Calculated properties

[DFT (r2SCAN)] ordered PtSi0.5Ge1.5 (P3m1, #156) (remark: without LO-TO splitting): highest zone-center phonon = 409 cm-1